Computed values

| crystal | symmetry | functional | volume [Å³ per atom] |
|---|---|---|---|
| La3CoIn | P1 | r2SCAN meta-GGA | 28.9 |
| K2UBr4Cl2 | C2/m | r²SCAN+U | 35.0 |
| C$_{21}$H$_{48}$N$_3$NaZn | P1, triclinic | r²SCAN+rVV10 | 8.3 |
| Bi$_2$Cu$_2$InO$_4$Se$_2$ | I4/mmm, tetragonal | r²SCAN+rVV10 | 16.2 |
| Ba$_4$Sr$_2$La$_2$Co$_4$O$_{15}$ | Cc, monoclinic | r²SCAN+U | 15.3 |
| SrLa$_2$MgRu | P4/mmm, tetragonal | r2SCAN meta-GGA | 33.2 |
| Sr$_2$Ni$_2$Cu | Immm, orthorhombic | r2SCAN meta-GGA | 21.0 |
| Tl2Cu2MnS4 | C2/m | r2SCAN meta-GGA | 20.5 |
| KAlP$_2$S$_6$ | Fdd2, orthorhombic | r²SCAN+rVV10 | 25.5 |
| D03 Fe$_3$Ni | - | r2SCAN meta-GGA | 11.6 |
| LaPd$_2$Si$_2$ | P4/nmm, tetragonal | r2SCAN meta-GGA | 18.4 |
| V$_2$NiRh | I4/mmm, tetragonal | r2SCAN meta-GGA | 12.5 |